First-principles data

Formula & Space group & Functional & Result \\
\hline
Fe2Ir3 & I4/mmm & r2SCAN & elastic shear modulus 146 GPa; Young's modulus 369 GPa \\
Cr2YSi2C & #123 & r2SCAN & average volume per atom 13.9 Å3/atom \\
BaNaTeF & #129 & r2SCAN+rVV10 & theoretical density 4.71 g/cc; energy above the convex hull of competing phases 14 meV atom⁻¹; crystal binding energy relative to isolated atoms 4.22 eV atom⁻¹ \\
Cu2Pt & #164 & r2SCAN & formation energy -0.11 eV atom⁻¹ \\